{"compound": "RbGaF3", "space_group": "P-1", "method": "HISS+SOC", "calculated band gap Eg [eV]": 6.9}
{"compound": "Ti2Si", "space_group": "P31m", "system": "neutral Si vacancy (VSi) (site 2 of 2), Si-rich environment, 27 atoms per supercell", "method": "HSE06 hybrid DFT", "remark": "doubtful: it includes the strain energy of another functional's geometry", "defect formation enthalpy ΔHf [eV]": 4.0}
{"compound": "hexagonal perovskite CsVCl3", "system": "(10-10) slab, 12.4 Å thick film", "method": "PBEsol+DMFT", "remark": "not the ground state", "calculated band gap Eg [eV]": 2.8}
{"compound": "rock-salt SnAs", "space_group": "Fm-3m", "system": "neutral As vacancy, 32-atom cell", "method": "DFT (PBEsol)", "electronic DOS in a window of about ±0.4 eV centered on the Fermi energy [states/eV per atom]": 0.418}
{"compound": "Sn2GeSi", "space_group": "Pm", "system": "Sb substituting for Sn (site 4 of 6), 1 in 12", "method": "HSE06 hybrid DFT", "electronic DOS in a window of about ±0.4 eV centered on the Fermi energy [states/eV per atom]": 0.146}
{"compound": "A15 Nb3Pt", "space_group": "Pm-3n", "system": "W incorporated on the Pt sublattice (WPt), substituted fraction x = 1/8", "method": "r2SCAN meta-GGA", "electronic DOS in a window of about ±0.4 eV centered on the Fermi energy [states/eV per atom]": 0.931}
{"compound": "HfZr2Cu", "space_group": "P4/mmm", "system": "(110) surface, 4.4 Å film", "method": "HISS", "electronic DOS in a window of about ±0.2 eV centered on the Fermi energy [states/eV per atom]": 0.672}
{"compound": "La2AsSb", "space_group": "P63/mmc", "method": "MACE-MPA-0 (machine-learned potential)", "average volume per atom [Å3/atom]": 33}